r2SCAN+rVV10 gives glassy La17.3Hf11.7Al8.7O62.3 (remark: a learned potential made the glass; this method failed its lab check; its conductivities tend to be low) a Allen-Feldman thermal conductivity at 300 K of 0.743 W/(m K) and a thermal diffusivity at 300 K of 0.333 mm²/s. r2SCAN+rVV10 gives glassy Zn22.1Hf7.1Sn6.7In5.8O58.3 (remark: a learned potential made the glass; this method failed its lab check; its conductivities tend to be low) a Allen-Feldman thermal conductivity at 300 K of 0.822 W/(m K) and a thermal diffusivity at 300 K of 0.306 mm²/s. r2SCAN+rVV10 gives amorphous Hf82Si18 oxide (remark: a learned potential made the glass; this method failed its lab check; its conductivities tend to be low) a Allen-Feldman thermal conductivity at 300 K of 0.751 W/(m K) and a thermal diffusivity at 300 K of 0.309 mm²/s. r2SCAN+rVV10 gives amorphous Si14Ge5Se81 (remark: a learned potential made the glass; this method failed its lab check; its conductivities tend to be low) a Allen-Feldman thermal conductivity at 300 K of 0.124 W/(m K) and a thermal diffusivity at 300 K of 0.100 mm²/s. r2SCAN+rVV10 gives amorphous Hf72Al28 oxide (remark: a learned potential made the glass; this method failed its lab check; its conductivities tend to be low) a Allen-Feldman thermal conductivity at 300 K of 0.857 W/(m K) and a thermal diffusivity at 300 K of 0.334 mm²/s. r2SCAN+rVV10 gives amorphous Sb29Ge9Te62 (remark: a learned potential made the glass; this method failed its lab check; its conductivities tend to be low) a Allen-Feldman thermal conductivity at 300 K of 0.156 W/(m K) and a thermal diffusivity at 300 K of 0.135 mm²/s. r2SCAN+rVV10 gives glassy AsSbSe (atomic ratio As:Sb:Se = 24:7:69) (remark: a learned potential made the glass; this method failed its lab check; its conductivities tend to be low) a Allen-Feldman thermal conductivity at 300 K of 0.141 W/(m K) and a thermal diffusivity at 300 K of 0.106 mm²/s. r2SCAN+rVV10 gives amorphous Si oxynitride with 73% N (remark: a learned potential made the glass; this method failed its lab check; its conductivities tend to be low) a Allen-Feldman thermal conductivity at 300 K of 1.29 W/(m K) and a thermal diffusivity at 300 K of 0.644 mm²/s. r2SCAN+rVV10 gives amorphous Sb57Te43 (remark: a learned potential made the glass; this method failed its lab check; its conductivities tend to be low) a Allen-Feldman thermal conductivity at 300 K of 0.169 W/(m K) and a thermal diffusivity at 300 K of 0.143 mm²/s. r2SCAN+rVV10 gives amorphous Zn78Ga22 oxide (remark: a learned potential made the glass; this method failed its lab check; its conductivities tend to be low) a Allen-Feldman thermal conductivity at 300 K of 0.756 W/(m K) and a thermal diffusivity at 300 K of 0.285 mm²/s. r2SCAN+rVV10 gives glassy GeAsTe (atomic ratio Ge:As:Te = 24:20:56) (remark: a learned potential made the glass; this method failed its lab check; its conductivities tend to be low) a Allen-Feldman thermal conductivity at 300 K of 0.128 W/(m K) and a thermal diffusivity at 300 K of 0.105 mm²/s. r2SCAN+rVV10 gives glassy Zr31.4La2.4O66.3 (remark: a learned potential made the glass; this method failed its lab check; its conductivities tend to be low) a Allen-Feldman thermal conductivity at 300 K of 1.02 W/(m K) and a thermal diffusivity at 300 K of 0.408 mm²/s. r2SCAN+rVV10 gives glassy Ta15.7Si10.8Hf4.3O69.3 (remark: a learned potential made the glass; the cells have voids; this method failed its lab check; its conductivities tend to be low) a Allen-Feldman thermal conductivity at 300 K of 0.597 W/(m K) and a thermal diffusivity at 300 K of 0.303 mm²/s. r2SCAN+rVV10 gives amorphous Zr50Bi30Pb20 oxide (remark: a learned potential made the glass; this method failed its lab check; its conductivities tend to be low) a Allen-Feldman thermal conductivity at 300 K of 0.574 W/(m K) and a thermal diffusivity at 300 K of 0.282 mm²/s. r2SCAN+rVV10 gives glassy SiCO (atomic ratio Si:C:O = 14:76:10, 2.637 g/cc) (remark: a learned potential made the glass; this method failed its lab check; its conductivities tend to be low) a Allen-Feldman thermal conductivity at 300 K of 1.45 W/(m K) and a thermal diffusivity at 300 K of 0.747 mm²/s. r2SCAN+rVV10 gives glassy GeSbSe (atomic ratio Ge:Sb:Se = 13:7:80) (remark: a learned potential made the glass; this method failed its lab check; its conductivities tend to be low) a Allen-Feldman thermal conductivity at 300 K of 0.132 W/(m K) and a thermal diffusivity at 300 K of 0.102 mm²/s. r2SCAN+rVV10 gives glassy Al25.1Si10.1Zr2.3O62.5 (remark: a learned potential made the glass; this method failed its lab check; its conductivities tend to be low) a Allen-Feldman thermal conductivity at 300 K of 1.18 W/(m K) and a thermal diffusivity at 300 K of 0.522 mm²/s. r2SCAN+rVV10 gives glassy Sn17.9Ga14.6In4O63.6 (remark: a learned potential made the glass; this method failed its lab check; its conductivities tend to be low) a Allen-Feldman thermal conductivity at 300 K of 0.832 W/(m K) and a thermal diffusivity at 300 K of 0.332 mm²/s. r2SCAN+rVV10 gives glassy Sn23.5In8.7Zn4O63.9 (remark: a learned potential made the glass; this method failed its lab check; its conductivities tend to be low) a Allen-Feldman thermal conductivity at 300 K of 0.798 W/(m K) and a thermal diffusivity at 300 K of 0.321 mm²/s. r2SCAN+rVV10 gives glassy Al18Si9B7.1Zr3.4O62.5 (remark: a learned potential made the glass; this method failed its lab check; its conductivities tend to be low) a Allen-Feldman thermal conductivity at 300 K of 0.939 W/(m K) and a thermal diffusivity at 300 K of 0.449 mm²/s. r2SCAN+rVV10 gives amorphous Ti85Sc10Zr5 oxide (remark: a learned potential made the glass; this method failed its lab check; its conductivities tend to be low) a Allen-Feldman thermal conductivity at 300 K of 1.23 W/(m K) and a thermal diffusivity at 300 K of 0.460 mm²/s. r2SCAN+rVV10 predicts that glassy GeAsSe (atomic ratio Ge:As:Se = 44:21:35) (remark: a learned potential made the glass; this method failed its lab check; its conductivities tend to be low) has a Allen-Feldman thermal conductivity at 300 K of 0.211 W/(m K) and a thermal diffusivity at 300 K of 0.140 mm²/s. r2SCAN+rVV10 predicts that amorphous C at 3.079 g/cm³ (remark: a learned potential made the glass; this method failed its lab check; its conductivities tend to be low) has a Allen-Feldman thermal conductivity at 300 K of 2.32 W/(m K) and a thermal diffusivity at 300 K of 1.17 mm²/s. r2SCAN+rVV10 gives amorphous Zr50Bi28Ti22 oxide (remark: a learned potential made the glass; this method failed its lab check; its conductivities tend to be low) a Allen-Feldman thermal conductivity at 300 K of 0.793 W/(m K) and a thermal diffusivity at 300 K of 0.337 mm²/s. r2SCAN+rVV10 predicts that glassy Si36.3Y2.3O31.9N29.5 (remark: a learned potential made the glass; this method failed its lab check; its conductivities tend to be low) has a Allen-Feldman thermal conductivity at 300 K of 1.05 W/(m K) and a thermal diffusivity at 300 K of 0.539 mm²/s. r2SCAN+rVV10 gives glassy Ti24.5Ta6.3Ba2.3O66.9 (remark: a learned potential made the glass; this method failed its lab check; its conductivities tend to be low) a Allen-Feldman thermal conductivity at 300 K of 0.948 W/(m K) and a thermal diffusivity at 300 K of 0.379 mm²/s. r2SCAN+rVV10 predicts that glassy Zr19.3Ti7.9Al7.3O65.5 (remark: a learned potential made the glass; this method failed its lab check; its conductivities tend to be low) has a Allen-Feldman thermal conductivity at 300 K of 1.09 W/(m K) and a thermal diffusivity at 300 K of 0.429 mm²/s. r2SCAN+rVV10 predicts that glassy In30.1Zn12.3O57.5 (remark: a learned potential made the glass; this method failed its lab check; its conductivities tend to be low) has a Allen-Feldman thermal conductivity at 300 K of 0.816 W/(m K) and a thermal diffusivity at 300 K of 0.319 mm²/s. r2SCAN+rVV10 gives glassy Si36.3Al1.9O34.6N27.2 (remark: a learned potential made the glass; this method failed its lab check; its conductivities tend to be low) a Allen-Feldman thermal conductivity at 300 K of 1.08 W/(m K) and a thermal diffusivity at 300 K of 0.575 mm²/s. r2SCAN+rVV10 gives glassy Ta13Al12.3Zr8O66.8 (remark: a learned potential made the glass; this method failed its lab check; its conductivities tend to be low) a Allen-Feldman thermal conductivity at 300 K of 0.825 W/(m K) and a thermal diffusivity at 300 K of 0.350 mm²/s. r2SCAN+rVV10 gives glassy GeTeSe (atomic ratio Ge:Te:Se = 5:32:63) (remark: a learned potential made the glass; this method failed its lab check; its conductivities tend to be low) a Allen-Feldman thermal conductivity at 300 K of 0.135 W/(m K) and a thermal diffusivity at 300 K of 0.110 mm²/s. r2SCAN+rVV10 gives amorphous Ti71Al29 oxide (remark: a learned potential made the glass; this method failed its lab check; its conductivities tend to be low) a Allen-Feldman thermal conductivity at 300 K of 1.25 W/(m K) and a thermal diffusivity at 300 K of 0.482 mm²/s.